compound; case; theory; remark; shortest C-C bond distance [Å]; upper end of the C–C bond-length range [Å]; bond length d(C-Ru) [Å]; height relative to the topmost heavy atom of the surface before adsorption [Å]
bare Rh(111); "C atom (in C8H10O2Ru; bonded to 3 C and Ru; one of 2 alike) of the adsorbed product of the step Ru(dmbd)(CO)3 → Ru(dmbd)(CO)2* + CO* (dmbd = 2,3-dimethylbutadiene), coverage 1.01 per nm²"; r2SCAN+rVV10; the product may have lower forms; 1.42; 1.49; 2.21; 4.3